[DFT-LDA] Ga2SSe2 [Imm2] (remark: doubtful): directional harmonic mean hole mass ⟨1/mh*⟩⁻¹ = 0.954 m₀
[DFT (PBEsol)] BaSrSe2O8 [R-3]: directional harmonic mean hole mass ⟨1/mh*⟩⁻¹ = 2.692 m₀, GH = 18.58 GPa, Young's modulus (Voigt–Reuss–Hill average) = 48.86 GPa, C11 = 72.12 GPa, C12 = 38.92 GPa
[DFT (PBEsol)] Al2AsSb [C222]: directional harmonic mean hole mass ⟨1/mh*⟩⁻¹ = 0.230 m₀, GH = 33.57 GPa, Young's modulus (Voigt–Reuss–Hill average) = 85.27 GPa, Poisson's ratio νH in the Hill approximation = 0.270, empirically estimated Vickers hardness = 5.070 GPa
[r2SCAN meta-GGA] TaCsOBr3Cl [P1] (remark: doubtful): directional harmonic mean hole mass ⟨1/mh*⟩⁻¹ = 1.747 m₀
[HLE17] Lu2MgO4 [Cmce] (remark: doubtful): directional harmonic mean hole mass ⟨1/mh*⟩⁻¹ = 1.272 m₀
[DFT (PBEsol)] ZnBeTe2 [I-42d]: directional harmonic mean hole mass ⟨1/mh*⟩⁻¹ = 0.255 m₀, GH = 31.45 GPa, Young's modulus (Voigt–Reuss–Hill average) = 79.28 GPa, C11 = 84.90 GPa, C12 = 41.04 GPa
[GAM] ScGaInP3 [P63mc]: directional harmonic mean hole mass ⟨1/mh*⟩⁻¹ = 0.423 m₀
[r2SCAN meta-GGA] ZnCd2SeSTe [C2]: directional harmonic mean hole mass ⟨1/mh*⟩⁻¹ = 0.267 m₀, maximum phonon frequency at Γ (simulation cell) = 275.3 1/cm, mixing enthalpy with respect to Imm2 Cd2ZnS2Te and Imm2 Cd2ZnSe2Te = 0.252 meV per atom
[DFT (PBEsol)] tetragonal rutile tin(IV) oxide, at 10 GPa: directional harmonic mean hole mass ⟨1/mh*⟩⁻¹ = 1.329 m₀
[DFT (PBEsol)] Ba3GeS4O [R3m] (remark: doubtful): directional harmonic mean hole mass ⟨1/mh*⟩⁻¹ = 1.025 m₀
[DFT (PBEsol)] Mg5S3Se2 [Cm] (remark: doubtful): directional harmonic mean hole mass ⟨1/mh*⟩⁻¹ = 0.963 m₀
[DFT-LDA] Cs3OI [Pm-3m] (remark: doubtful: the gap is so narrow that the bands may be inverted): directional harmonic mean hole mass ⟨1/mh*⟩⁻¹ = 0.873 m₀